Simulation summary

α-quartz silicon(IV) oxide (P3_221), fluorine interstitial defect, charge 0, spin 1/2, about C1 symmetry, nucleus: Si with 4 O at 1.61 to 1.62 Å, 6.52 Å from the atom with the most spin by r2SCAN on HSE06 geometries (remark: the isotropic part lacks core polarization) -> isotropic ²⁹Si hyperfine coupling a -1.86 MHz, axial ²⁹Si hyperfine coupling b (A∥ = a + 2b) -0.26 MHz